Calculated properties

the aqueous cleavage of the Hf-N bond of Hf(NH2)3-NHHf(NH2)3 (a cluster model of a nitrogen-rich nitride of Hf) by HF2⁻, 3 further explicit waters, etchant at 1 mol/L, a path on which the metal first binds the new group by ωB97M-V/SMD//B3LYP-D4 (remark: this method missed its lab check; includes the metal's uptake of water; the metal may hold too few waters; forms with a further bridge, which can be much lower, were left out) -> electronic energy of the third intermediate relative to the separated reactants (with the bond whole and a new group other than water on the metal) -558.2 kJ/mol, relative electronic energy of TS4 (Hf–N bond breaking, separated reactants set to zero) -511.6 kJ mol⁻¹, electronic energy of the product complex relative to the isolated reactants -545.5 kJ mol⁻¹
tin silicate model compound Si(OH)$_{3}$-OSn(OH)$_{3}$ undergoing H$_{3}$PO$_{4}$-facilitated Si–O hydrolysis in water, with 3 extra explicit water molecules and 1 M etchant, via an associative route by ωB97M-V/SMD//B3LYP-D4 (remark: this method missed its lab check; includes the metal's uptake of water; the metal may hold too few waters; forms with a further bridge, which can be much lower, were left out) -> relative electronic energy of intermediate 3 (adduct, separated reactants as zero) -94.6 kJ mol⁻¹, relative electronic energy of TS4 (Si–O bond breaking, separated reactants set to zero) -82.9 kJ mol⁻¹, electronic energy of the product complex relative to the isolated reactants -141.4 kJ mol⁻¹
aqueous Si(OSiH$_{3}$)F$_{2}$-OSiH$_{3}$ + H$_{2}$F$_{3}$⁻ reaction (Si–O cleavage, SiO$_{2}$ cluster model), with 3 extra explicit water molecules and 1 M etchant, via an associative route by ωB97M-V/SMD//B3LYP-D4 (remark: this method missed its lab check) -> relative electronic energy of intermediate 3 (adduct, separated reactants as zero) -93.6 kJ mol⁻¹, relative electronic energy of TS4 (Si–O bond breaking, separated reactants set to zero) -70.9 kJ mol⁻¹, electronic energy of the product complex relative to the isolated reactants -87.6 kJ mol⁻¹
cleavage of the Si-N bond in SiF$_{3}$-NHSiH$_{3}$ (Si3N4 cluster model) by aqueous HF in the presence of HCl, associative reaction path, 1 M etchant as a preformed complex, 3 added explicit waters by ωB97M-V/SMD//B3LYP-D4 (remark: this method missed its lab check) -> relative electronic energy of intermediate 3 (adduct, separated reactants as zero) -125.9 kJ mol⁻¹, electronic energy of the fourth transition state relative to the separated reactants (Si-N breaks and H transfer) -58.8 kJ/mol, electronic energy of the product complex relative to the isolated reactants -144.9 kJ mol⁻¹
the aqueous cleavage of the Si-N bond of Si(NH2)2F-NHSiH3 (a cluster model of silicon nitride) by HF2⁻, 2 further explicit waters, etchant at 1 mol/L, associative path by ωB97M-V/SMD//B3LYP-D4 (remark: this method missed its lab check) -> relative electronic energy of intermediate 3 (adduct, separated reactants as zero) -97.7 kJ mol⁻¹, electronic energy of the fourth transition state (hydrogen transfer) relative to the isolated reactants -66.4 kJ mol⁻¹, relative electronic energy of intermediate 4 (adduct, separated reactants = 0) -72.9 kJ mol⁻¹, electronic energy of the fifth transition state relative to the separated reactants (H transfer) -55.2 kJ/mol, electronic energy of the 5th intermediate (adduct) minus the sum of the electronic energies of the isolated reactants -65.4 kJ mol⁻¹, electronic energy of the sixth transition state relative to the separated reactants (Si-N breaks) -57.3 kJ/mol
breaking of the Si-N bond by HF$_{2}$⁻(aq) in SiN_x modeled as the cluster Si(NH$_{2}$)$_{2}$(OH)-N(SiH$_{3}$)$_{2}$, with 3 extra explicit water molecules and 1 M etchant, via an associative route by ωB97M-V/SMD//B3LYP-D4 (remark: this method missed its lab check) -> relative electronic energy of intermediate 3 (adduct, separated reactants as zero) -43.3 kJ mol⁻¹, relative electronic energy of TS4 (Si–N bond breaking, separated reactants set to zero) -35.8 kJ mol⁻¹, electronic energy of the product complex relative to the isolated reactants -127.4 kJ mol⁻¹